DFT results

At the PBEsol0 level, Ga2GeSiO7 in Cm (in the unit cell of In2GeSiO7) shows a theoretical E_g^dir of 3.749 eV.

At the CHGNet 0.3.0 (machine-learned potential) level, HfWTi2O8 in P-4m2 (+2% biaxial strain in the (110) plane) shows a V/N of 13.1 A^3/atom.

At the EAM (force field) level, TiNiCuAl in P4mm (+2.4% biaxial strain in the (001) plane, other dimensions held) (remark: doubtful: it relaxed to a cell whose proportions differ from the given one's by over 8%) shows an E_strain of 9.720 meV per atom and a mean in-plane stress (negative in compression) of 4.360 GPa.

According to GGA-PBEsol, Ta2Cu in P4/mmm has a formation enthalpy of 0.69 eV atom⁻¹.